compound	symmetry	system	functional	remark	result
NbPt2	Immm	lead substitutional on niobium (Pb_Nb), 1 out of 9	GGA-PBEsol	-	energy of substitution 3.1 eV
TiTaAl4	I-4m2	neutral nitrogen interstitial defect (N_i), 24-site supercell, all Δμ = 0 relative to the elemental phases	PET-OMAD-S (machine-learned potential)	-	defect formation energy -1.2 eV
WCrO4	Cmmm	(010) surface, 13.4 Å film	HSE06 hybrid DFT	not the ground state; doubtful: it includes the strain energy of another functional's geometry	γ_surf 0.9 J/m²
Mg5Rh6Cu(001)	Immm	13.0 Å thick film	HSE12	-	workfunction 4.3 eV